[HSE06 on r2SCAN geometries] a-InGaZnO4 at a low density of 4.75 g/cm³, Zn atom (bonded to 4 O at 1.91 to 2.09 Å), undefected host, quenched structure no. 2 (remark: such values missed their lab check; a learned potential made the glass): zinc-67 quadrupolar coupling C_Q = 14.7 MHz
[LAK on r2SCAN geometries] a-InGaZnO (In:Ga:Zn = 1:4:1), In atom (bonded to 4 O; to 5 O without the defect; 2.72 Å from the defect) at an O vacancy (charge +2; the missing O was bonded to 1 In and 2 Ga; nearest metals Ga at 2.6 Å, In at 2.7 Å, Ga at 3.1 Å, Ga at 3.3 Å and Zn at 3.4 Å) (remark: such values missed their lab check, which had only other elements; a learned potential made the glass; includes a lasting rearrangement of the glass): ¹¹⁵In C_Q = 240 MHz